DFT results

[DFT-PBEsol] ZrNbGa in I4/mmm, (100) surface, 9.6 Å film: γ_surf = 2.33 J m-2
[r2SCAN+SOC] CaRh2GaSi in P4/nmm, No. 129, (100) slab, t_film = 4.1 Å: γ_surf = 1.41 J m-2
[DFT (LDA)] Ag2GeTe3 in Imm2, No. 44, (100) slab, t_film = 8.9 Å (remark: doubtful: it includes the strain energy of another functional's geometry): γ_surf = 0.36 J m-2
[PET-MAD-S 1.6 (machine-learned potential)] Mg3PtPd in Cmcm, No. 63, (110) slab, t_film = 8.8 Å: γ_surf = 1.25 J m-2
[DFT (LDA)] CaBSi in P-6m2, No. 187, (11-20) slab, t_film = 10.6 Å: γ_surf = 1.75 J m-2
[DFT-PBEsol] Cr8N in P42/mnm, No. 136, (100) slab, t_film = 4.1 Å: γ_surf = 3.33 J m-2
[DFT-r2SCAN] Rb2LiAlF6 in P-3m1, No. 164, (11-20) slab, t_film = 11.7 Å: γ_surf = 0.35 J m-2
[DFT-PBEsol] VGaO3 in Cmcm, (010) surface, 18.1 Å film (remark: not the ground state): γ_surf = 0.94 J m-2
[DFT-PBEsol] Pt3AgGa2 in P4/mmm, No. 123, (110) slab, t_film = 8.1 Å: γ_surf = 1.31 J m-2
[DFT-r2SCAN] MgSc2Pt2 in P4/mbm, (100) surface, 3.7 Å film: γ_surf = 1.55 J m-2
[PET-OMat-S (machine-learned potential)] V2Pd in P4/nmm, (100) surface, 4.4 Å film: γ_surf = 2.08 J m-2
[DFT-r2SCAN] MnCu2In in Fm-3m, (110) surface, 4.3 Å film: γ_surf = 1.16 J m-2
[rigid-ion Morse (force field)] Sr2SiO4 in Fddd, (010) surface, 7.6 Å film: γ_surf = 0.93 J m-2
[PET-OMat-S (machine-learned potential)] Nb2NiAl3 in P63/mmc, No. 194, (10-10) slab, t_film = 13.3 Å: γ_surf = 1.95 J m-2
[PET-OMat-S (machine-learned potential)] La3Co2Si2N3 in I4/mmm, (100) surface, 5.7 Å film: γ_surf = 1.62 J m-2
[DFT-r2SCAN] MnCo5Zn2 in I4/mmm, (100) surface, 10.0 Å film: γ_surf = 2.01 J m-2